Calculated properties

## BaEuAl8 (Cmmm)
MACE-MPA-0 (machine-learned potential) results
minimum optical phonon frequency ω_min at the Γ point (imaginary modes negative): 68.57 cm^-1

## MnCd3O4 (Pm-3m)
GGA-PBEsol results
remark: not the ground state
DOS at the Fermi level: 0.114 states/eV per atom
spin polarization near EF: 85.26 %
largest single-site spin moment (m_max): 4.939 μB